Calculated properties

Within WC, CdMg₂HgS₃Se (space group Amm2) (remark: doubtful: it includes the strain energy of another functional's geometry) is found to have an energy relative to the composition-weighted average of CdHg₃S₃Se and CdMg₃S₃Se in their Amm2 forms of 8.449 meV atom⁻¹.